Computed values

## tetragonal BiFeCl$_4$ [P4/nnc], Va$_\text{Bi}^{×}$, Bi-rich growth conditions
r2SCAN results
energy of formation: 0.50 eV

## Zr4CoNi3Ge4 [P-43m]
r2SCAN results
site magnetic moment (max.): 1.10 Bohr magnetons
saturation magnetic polarisation J$_s$: 0.06 T
absolute value of the spin polarization at E$_F$: 91 %
energy of the lowest non-ferromagnetic order relative to the ferromagnetic state: 14 meV per magnetic atom